| formula | symmetry | system | method | remark | result |
|---|---|---|---|---|---|
| YTiGe (103) surface | I4/mmm | outermost layer half a layer of Ti, subsurface Ge | r²SCAN | - | surface energy 1.7 J/m2 |
| diamond cubic Si | Fd-3m | P on Si's site next to interstitial Ni | HSE | - | Eb (positive = bound) for (P_{Si}–Niᵢ)• from P_{Si}• + Niᵢ× -0.04 eV; Eb (positive = bound) for (P_{Si}–Niᵢ)× from P_{Si}• + Niᵢ× + e⁻ -0.01 eV |
| HgZn₃S₄ (110) surface | Pmn2₁ | outermost layer S, subsurface Zn and S, from the bulk band edges | r²SCAN | - | IP 6.1 eV |
| CdZnS2 | Pmc21 | V on Zn's site, in the growth that favours it most | r2SCAN with HSE06 band edges | - | formation energy for EF in the middle of the band gap 0.58 eV |
| V₅SiB₂ T2 phase (110) surface | - | outermost layer half a layer of V, subsurface B | r²SCAN | - | workfunction 4.1 eV |
| CuAuGa₂O₄ (101̄0) surface | P6̄m2 | outermost layer CuO₂, subsurface 2 Ga, from the bulk band edges | HSE | - | CBM depth below vacuum 4.0 eV |
| monoclinic HfO₂ | P2₁/c | calcium-on-hafnium substitution adjacent to lithium at an interstitial site | PBE0 | at or just beyond a band edge in HSE06 | (2-/1-) defect level above the top of the valence band 6.15 eV; (2-/1-) defect level below the bottom of the conduction band 0.30 eV |
| Sr2CoSbO6 | C2/m | Sr migration by the vacancy mechanism, charge: 2, path: the easiest | r2SCAN+U on a learned potential's paths | - | diffusion energy barrier 2.91 eV |
| YIrSi₂ (103) surface | Immm | outermost layer YSi₂, subsurface 2 Si | r²SCAN | - | half the trace of the surface stress tensor (tensile positive) 1.3 N/m |
| rock-salt SrO | Fm-3m | (110) surface, ending in SrO over SrO, from the bulk band edges | HSE | - | IP 4.6 eV |
| Na2PbI4 | Cmmm | interstitial I | r2SCAN+rVV10 with HSE06 band edges | - | number of unpaired spins in charge state +1 0.00; number of unpaired spins in charge state 0 1; number of unpaired spins in charge state -1 0.00 |
| VS₃ (001) surface | P2₁/m | outermost layer 2 S, subsurface V, from the bulk band edges | HSE | - | IP 5.9 eV |
| ZnTe | - | aluminum-on-zinc substitution adjacent to a tellurium vacancy defect | HSE | the host may rearrange around Al_Zn–v_Te(-1); Al_Zn–v_Te can rearrange into a lower defect | (1-/1+) defect level above the top of the valence band 1.38 eV; (1-/1+) defect level below the bottom of the conduction band 0.86 eV |
| carlfriesite (CaTe₃O₈) | - | tellurium vacancy defect, crystallographic site 8f, atomic coordinates (0.22, 0.09, 0.86) | DD-RSH-CAM | - | (4-/2-) defect level above the top of the valence band 2.34 eV; (4-/2-) defect level below the bottom of the conduction band 2.32 eV |
| h-YInO₃ | - | magnesium-on-yttrium substitution, at (0, 0, 0), Wyckoff 2a | HSE | further charges may be stable | (1+/2+) defect level above the top of the valence band 0.73 eV; (1+/2+) defect level below the bottom of the conduction band 2.86 eV; (1-/1+) defect level above the top of the valence band 1.08 eV; (1-/1+) defect level below the bottom of the conduction band 2.51 eV |
| DyMoO₄Cl | C2/m | zirconium-on-dysprosium substitution | r2SCAN with HSE06 band edges | further charges may be stable; 4f levels left out | (0/1+) defect level above the top of the valence band 2.38 eV; (0/1+) defect level below the bottom of the conduction band 1.42 eV |
| Mg₂SnGeN₄ | Pmn2₁ | tin vacancy defect | r2SCAN with HSE06 band edges | further charges may be stable | ZPL position for hole capture by a center of charge +1 1.51 eV; lattice relaxation energy for hole capture by the +1 charge state 0.88 eV; ⟨ħω⟩ (h⁺ capture, initial q = +1) 43 meV; Huang–Rhys factor (lower bound) for hole capture in the +1 charge state 20.4; classical activation barrier to radiationless hole capture at a centre of charge +1 0.11 eV; peak photon energy emitted if hole capture by the +1 charge state is radiative 0.63 eV |
| ordered ferroelectric HfZrO₄ | - | magnesium interstitial migration, +2 charge state | RPA+ on HSE06's orbitals | this method missed its lab check | Em along [1 0 0] 2.36 eV |
| MoTe2O7 | P21/c | (011) surface, ending in half a plane of O over Te, from the bulk band edges | HSE | - | CBM depth below vacuum 4.5 eV |
| Hf3Zr2Fe2 | C2/m | (001) surface, ending in Hf over Fe | r²SCAN | - | half the trace of the surface stress tensor (tensile positive) 0.4 N/m |
| BaY₄S₆ (100) surface | Cmcm | outermost layer BaY₄S₆, subsurface BaY₄S₆ | r²SCAN | - | workfunction 2.9 eV |
| monoclinic ZrO₂ | - | sulfur–vacancy pair moving on the oxygen sublattice, neutral | RPA+ on HSE06's orbitals | In HSE06, in the smaller cell, the end of a hop relaxed to below the form that HSE06's barrier counts from, so that barrier may be too low by about 0.1 eV; this method missed its lab check | Em along [0 1 0] 2.61 eV |
| YWN3 | C2/c | W on Y's site, site 4e at 0 0.09 0.25 | HSE | - | (2+/3+) defect level above the top of the valence band 1.43 eV; (2+/3+) defect level below the bottom of the conduction band 1.94 eV; (1+/2+) defect level above the top of the valence band 1.83 eV; (1+/2+) defect level below the bottom of the conduction band 1.54 eV; (0/1+) defect level above the top of the valence band 2.42 eV; (0/1+) defect level below the bottom of the conduction band 0.95 eV |
| C7H6AgF3N4O3S | P21 | (100) surface, ending in CO over F | r2SCAN+rVV10 | - | surface energy 0.1 J/m2 |